Calculated properties

Calculations on Al3Zr2C4 (No. 194) with TPSS yield an average DOS within approximately ±0.4 eV of the Fermi level of 0.111 states/eV per atom. Calculations on TiWS4 (No. 74) (at a pressure of 10 GPa) with GFN1-xTB (tight binding) yield an average DOS within approximately ±0.4 eV of the Fermi level of 0.773 states/eV per atom. Calculations on WTaCN (No. 174) with SCAN yield an average DOS within approximately ±0.4 eV of the Fermi level of 0.148 states/eV per atom. With DFT-PBEsol, we obtain for MoWCr2N4 (No. 156) (P3m1 atomic arrangement with 9% mixed pairs) an average DOS within approximately ±0.4 eV of the Fermi level of 0.577 states/eV per atom. With DFT-PBE, we obtain for Nb4Ta2C3N3 (No. 156) an average DOS within approximately ±0.4 eV of the Fermi level of 0.392 states/eV per atom. With SCAN, we obtain for W5TaN6 (No. 6) ((001)-plane biaxial strain: +1.6%) an average DOS within approximately ±0.4 eV of the Fermi level of 0.447 states/eV per atom. With DFT-PBEsol, we obtain for AlCuAgCo (No. 119) ((001) in-plane biaxial strain of +2%, no out-of-plane cell relaxation) an average DOS within approximately ±0.4 eV of the Fermi level of 0.900 states/eV per atom, a highest spin moment of any atom of 1.084 μB, an elastic strain energy of 9.364 meV/atom and a mean in-plane stress σ_∥ (positive = tensile) of 5.539 GPa. With DFT-PBE, we obtain for NbTi7C4 (No. 160) ((10-10)-plane biaxial strain: +2.4%) an average DOS within approximately ±0.4 eV of the Fermi level of 0.580 states/eV per atom, an elastic strain energy of 11.34 meV/atom and a mean in-plane stress σ_∥ (positive = tensile) of 5.941 GPa.